First-principles data

Formula & Symmetry & System & Method & Remark & Result \\
\hline
free-standing (100) slab of monoclinic (P21/c) Hf$_{0.5}$Zr$_{0.5}$O$_2$ with 12 cation layers & - & Hf and Zr in alternate planes, bare & r²SCAN on r²SCAN+rVV10 geometries & not checked against measurements & surface energy (mean of both faces) 1.8 J/m2; energy relative to the bulk monoclinic (P21/c) phase 261.8 meV per cation; magnitude of the difference between its faces' vacuum levels 0.00 eV \\
monoclinic-phase HfO$_2$(001) capacitor with TaC(001) electrodes & - & Hf atom (bonded to 6 O at 2.02 to 2.24 Å and 1 C at 2.74 Å; 2.8 Å into the monoclinic HfO2(001) from the electrode's outer plane) in a stack & r2SCAN meta-GGA & one small model of the interface & Bader charge of Hf (ground state) 2.69 e; gain of electrons on the atom with a core hole (in the bands within about 1 eV of the Fermi level) 0.60 \\
free-standing monolayer 2H-MoTe2 & - & - & dielectric-dependent range-separated hybrid r²SCAN & - & theoretical band gap 1.90 eV \\
pseudomorphic Ir overlayer on Ag(110) & - & - & DFT (PBEsol) & the same calculation in r2SCAN+rVV10 missed its lab check on wetting & energy per atom to add monolayer 1 from the unstrained bulk metal (negative if it wets) 2.42 eV; energy per atom to add monolayer 2 from the unstrained bulk metal -0.54 eV; change in surface energy from the first monolayer, against the bulk metal 3.34 J/m²; binding energy per atom of the first monolayer against free atoms (positive if bound) 5.96 eV; energy per atom to bury the first monolayer under the substrate's top layer -0.81 eV \\
amorphous SiO$_2$ surface with an OH density of 4.1 nm⁻² & - & reaction [C4H12NSi]* + Mo(cht)(CO)3 → [C4H12NSi]Mo(cht)(CO)2* + CO (Mo(cht)(CO)3 = tricarbonyl(cycloheptatriene)molybdenum) at a full inhibitor layer of bis(dimethylamino)dimethylsilane (bound by SiMe2(NMe2)2 + H* → SiC4H12N* + C2H7N; 2.1 per nm²), less one molecule per cell,, 1.45 nm² cell & ωB97M-V//r²SCAN+rVV10 & not checked against measurements; a lower path may exist; from a constrained structure, not a true saddle; one patch of a glass that a learned potential made; the constraint may raise the top; the reference layer relaxed to a lower form; the slab has a lower form & transition-state energy (relative to the separated reactants) 0.99 eV; activation barrier (from the adsorbed state) 1.88 eV \\
monoclinic HfO2 & P21/c & Si on Hf's site next to interstitial F, charge -1, C1 symmetry, local vibrational mode: the 3rd highest of 4 & RPBE at r²SCAN's lattice & its lab check passed, but had no case like this & harmonic wavenumber 953 cm-1 \\
bare W(110) versus amorphous Si3N4 with 4.3 NH2 and 4.3 NH per nm² & - & initial uptake of bis(acetylacetonato)dioxomolybdenum with no inhibitor, precursor at 10 Pa & transition-state theory on r²SCAN+rVV10 (no better than guessing on published processes) & this method missed its lab check on sticking probabilities; first steps on ideal surfaces, not a film's selectivity; one patch of a glass that a learned potential made; the slab has a lower form; this approach missed its lab check on selectivity; uptake on Si3N4 may be too low; uptake on W(110) may be too high & log10 of the uptake rate on W(110) over that on Si3N4 (150 °C) 1.2; log10 of the uptake rate on W(110) over that on Si3N4 (250 °C) 2.2; log10 of the uptake rate on W(110) over that on Si3N4 (350 °C) 3.0 \\
beta-Ga$_2$O$_3$ & - & Cr-on-Ga substitution (CrGa), in its lowest form at each charge & HSE06 hybrid DFT & the supercell may bias an open shell's anisotropy; not checked against measurements & change in formation energy at a hydrostatic volume change of -1.5% (charge +1, Fermi level at the valence band top) -40 meV; change in formation energy at a hydrostatic volume change of +1.5% (charge +1, Fermi level at the valence band top) 39 meV; change in formation energy at -2% biaxial strain in the (001) plane (charge +1, Fermi level at the valence band top) -99 meV; change in formation energy at +2% biaxial strain in the (001) plane (charge +1, Fermi level at the valence band top) 185 meV; change in formation energy at -1% strain under uniaxial stress along [100] (charge +1, Fermi level at the valence band top) -21 meV; change in formation energy at +1% strain under uniaxial stress along [100] (charge +1, Fermi level at the valence band top) 23 meV \\
amorphous Al2O3 with 7.2 F per nm² & - & Cl atom (in Cl3Hf; bonded to Hf; Cl-Hf 2.32 Å; one of 2 alike) of reacted HfCl4 (split into Cl3Hf (on F and O) and Cl (on Al)), coverage 0.90 per nm² & r²SCAN on r²SCAN+rVV10 geometries & one small patch, and a learned potential made the glass; the surface is metastable, as it has a lower form; other products may be lower & Bader charge of Cl (ground state) -0.58 e; Bader charge of Cl (with the core hole, counting its charge) 0.12 e; adsorbate's gain of Bader electrons with the core hole (which overstates the charge transfer) 0.15 \\
gas-phase dissociative electron attachment e⁻ + AuMe(N2) → Au(N2)⁻ + CH3 & - & - & B2GP-PLYP-D3(BJ)//ωB97X-D3(BJ) & not checked against measurements & thermochemical threshold energy at 0 K 1.06 eV \\
the gas-phase reaction BCl2(NEtMe) → BCl2(NHMe) + C2H4 & - & - & transition-state theory on PBE0-D3(BJ) & not checked against measurements & log10 of the high-pressure rate constant in s⁻¹ (200 °C) -23.5; log10 of the high-pressure rate constant in s⁻¹ (300 °C) -16.9; log10 of the high-pressure rate constant in s⁻¹ (400 °C) -12.2 \\
gas-phase reaction IrHF5 → IrF4 + HF & - & - & PBE0-D3(BJ) & not checked against measurements & reaction enthalpy at 298 K -179.8 kJ/mol; reaction entropy at 298 K and 1 bar 141 J/(mol K) \\
the aqueous cleavage of the Si-O bond of Si(OSiH3)(OH)2-OH (a cluster model of SiO2) by F⁻ & - & 3 further explicit waters, etchant at 1 mol/L, associative path & ωB97M-V/SMD//B3LYP-D4 & this method missed its lab check & Gibbs energy of the reactant complex relative to the separated reactants (25 °C) 9.5 kJ/mol; Gibbs energy of the first transition state relative to the separated reactants (Si-F forms, 25 °C) 46.9 kJ/mol; Gibbs energy of the intermediate relative to the separated reactants (adduct, 25 °C) 23.8 kJ/mol; Gibbs energy of the second transition state relative to the separated reactants (Si-O breaks and 2 H transfers, 25 °C) 78.6 kJ/mol; Gibbs energy of the product complex relative to the separated reactants (25 °C) 24.8 kJ/mol \\
wurtzite AlN with Y on 33.3% of the cation sites & - & stress-free, one quasi-random Al32Y16N48 cell & DFT (PBEsol) & not checked against measurements & lattice constant a 3.350 Å; lattice constant c 5.151 Å \\
m-ZrO$_2$($\bar{1}$11) hydroxylated with 4.5 bridging OH nm⁻² & - & H2O adsorbed on a full inhibitor layer of butylphosphonic acid (bound by BuPO3H2 + OH* → PC4H10O3* + H2O; 4.5 per nm²), 1.33 nm² cell & optB88-vdW//r²SCAN+rVV10 & r2SCAN+rVV10 missed its lab check on layers' densities and losses; the reference surface relaxed to a lower form & molecular adsorption energy (negative if bound) -0.44 eV \\
CH$_3$CH(a) → CH$_2$CH(a) + H(a) on NiAl(110)-Al/Ni & - & - & r²SCAN+rVV10//rev-vdW-DF2 & the same calculation in rev-vdW-DF2 missed its lab check & activation barrier from the adsorbed reactant 0.52 eV \\